DFT results

tetragonal TaO2 (100)/monoclinic BiO2 (100); r2SCAN+rVV10 with HSE06 band edges (remark: this method failed a lab check: a barrier's change between two metals on one substrate); electron barrier 1.50 eV; hole barrier 0.81 eV
Nb/H-terminated diamond (111) contact; r2SCAN with HSE06 band edges (remark: this method failed its lab check); electron barrier 4.75 eV; hole barrier 0.55 eV
Al (111)/monolayer SnS2; r2SCAN+rVV10 with HSE06 band edges (remark: the sheet didn't stay whole; this method failed a lab check: a barrier's change between two contacts, against spectra); electron barrier 0.962 eV; hole barrier 1.502 eV
CuPd (110) bonded to MgO (110); r2SCAN+rVV10 with HSE06 band edges; electron barrier 3.45 eV